Computed values

A Vac_N-Li_Al pair in wurtzite aluminum nitride (net charge +1 e) was studied in DFT (r2SCAN) (remark: such values missed their lab check, which had only other elements), where its initial-state Al 2p ΔBE referenced to the defect-free host (1 atom, distance to defect center 2.9 Å, algebraic minimum over 2 nonequivalent sites at that distance) equals 0.19 eV, its aluminum 2p initial-state chemical shift in binding energy, referenced to the perfect lattice and averaged over the 2 atoms in the higher-valued of 2 distinct sets lying 2.9 Å from the centre of the defect equals 1.39 eV, its initial-state Al 2p core-level binding energy shift relative to the pristine crystal for an atom 3.1 Å from the defect center equals 1.04 eV, its initial-state Al 2p core-level shift (CLS) in binding energy vs. pristine bulk, mean over 2 atoms 3.2 Å from the defect centre equals -0.08 eV, its initial-state Al 2p core-level shift (CLS) in binding energy vs. pristine bulk, mean over 2 atoms 3.5 Å from the defect centre equals -0.10 eV and its initial-state Al 2p core-level shift (CLS) in binding energy vs. pristine bulk, mean over 2 atoms 3.8 Å from the defect centre equals -0.16 eV. The Ti_Al defect in zinc-blende aluminum arsenide (net charge +1 e) was studied in DFT (r2SCAN) (remark: such values missed their lab check, which had only other elements; one k-point can split like atoms by about 0.3 eV), where its initial-state Al 2p core-level shift (CLS) in binding energy vs. pristine bulk, mean over 10 atoms 4.0 Å from the defect centre equals 0.37 eV and its initial-state Al 2p core-level binding energy shift relative to the pristine crystal for an atom 4.1 Å from the defect center equals 0.37 eV.